Simulation summary

[harmonic transition-state theory on RPBE//rev-vdW-DF2] cyclo[C(CH2CH3)(O)CHCHCHCH]* → cyclo[C(CH2CH3)(O)CHCCHCH]* + H* on Ir(211): log10 of the forward rate constant in s⁻¹ (200 °C) = 3.3, log10 of the forward rate constant in s⁻¹ (300 °C) = 5.0, log10 of the forward rate constant in s⁻¹ (400 °C) = 6.2, log10 of the backward rate constant in s⁻¹ (300 °C, per site at unit coverages) = 8.0
[harmonic transition-state theory on r2SCAN+rVV10//rev-vdW-DF2] step from cyclo[C(CCH2)CHCH(O)CHCH]* and O* (initial state) to cyclo[C(CCH)CHCH(O)CHCH]* and OH* (final state) on the Ru(10-11) facet (remark: the same calculation in rev-vdW-DF2 missed its lab check on barriers): log10 of the forward rate constant in s⁻¹ (200 °C, per site at unit coverages) = -1.3, log10 of the forward rate constant in s⁻¹ (300 °C, per site at unit coverages) = 1.2, log10 of the forward rate constant in s⁻¹ (400 °C, per site at unit coverages) = 2.9, log10 of the backward rate constant in s⁻¹ (300 °C, per site at unit coverages) = 2.0
[harmonic transition-state theory on RPBE//rev-vdW-DF2] H elimination from cyclo[C(CH2CH3)CH2CH2CH2CH]* to give cyclo[C(CH2CH3)CH2CH2CHCH]* + H* on the Si-terminated (011) face of IrSi (b < a < c) (remark: the reactant is unbound in this method, so this means little): log10 of the forward rate constant in s⁻¹ (200 °C) = 6.3, log10 of the forward rate constant in s⁻¹ (300 °C) = 7.6, log10 of the forward rate constant in s⁻¹ (400 °C) = 8.5
[harmonic transition-state theory on optB88-vdW//rev-vdW-DF2] the reaction SiH2F2* → SiHF2* + H* on Si-terminated TaSi2(10-12) (remark: the same calculation in rev-vdW-DF2 missed its lab check on barriers): log10 of the forward rate constant in s⁻¹ (200 °C) = 12.5, log10 of the forward rate constant in s⁻¹ (300 °C) = 12.7, log10 of the forward rate constant in s⁻¹ (400 °C) = 12.8, log10 of the backward rate constant in s⁻¹ (300 °C, per site at unit coverages) = 10.3, log10 of the reaction probability per collision from the gas (300 °C) = 0.0
[harmonic transition-state theory on rev-vdW-DF2] surface decomposition of SiHBr* to SiBr* + H* on the Si termination of tetragonal-phase MoSi2(112) (remark: this method missed its lab check on barriers; the barrier may be too low, as DFT didn't follow the whole path): log10 of the forward rate constant in s⁻¹ (200 °C) = 7.1, log10 of the forward rate constant in s⁻¹ (300 °C) = 8.1, log10 of the forward rate constant in s⁻¹ (400 °C) = 8.8
[harmonic transition-state theory on optB88-vdW//rev-vdW-DF2] dissociation of adsorbed SiFI into SiI* and F* on Si-terminated C54 TiSi2(111) (remark: the same calculation in rev-vdW-DF2 missed its lab check on barriers): log10 of the forward rate constant in s⁻¹ (200 °C) = 4.1, log10 of the forward rate constant in s⁻¹ (300 °C) = 5.6, log10 of the forward rate constant in s⁻¹ (400 °C) = 6.6, log10 of the backward rate constant in s⁻¹ (300 °C, per site at unit coverages) = 8.3
[harmonic transition-state theory on optB88-vdW//rev-vdW-DF2] MoCl5* + Si* -> MoCl4* + SiCl* on Mo (321) (remark: the same calculation in rev-vdW-DF2 missed its lab check on barriers; the barrier may be far too high, as the path may not begin at the reactant's lowest pose; only an estimate, as no saddle converged): log10 of the forward rate constant in s⁻¹ (200 °C, per site at unit coverages) = -7.6, log10 of the forward rate constant in s⁻¹ (300 °C, per site at unit coverages) = -3.9, log10 of the forward rate constant in s⁻¹ (400 °C, per site at unit coverages) = -1.3, log10 of the backward rate constant in s⁻¹ (300 °C, per site at unit coverages) = -3.8
[harmonic transition-state theory on rev-vdW-DF2] Cu(111) surface reaction cyclo[CH2CH2CHCHCH]* → HCp* + H* (HCp = cyclopentadiene) (remark: this method missed its lab check on barriers): log10 of the forward rate constant in s⁻¹ (200 °C) = 8.2, log10 of the forward rate constant in s⁻¹ (300 °C) = 9.1, log10 of the forward rate constant in s⁻¹ (400 °C) = 9.7, log10 of the backward rate constant in s⁻¹ (300 °C, per site at unit coverages) = 8.9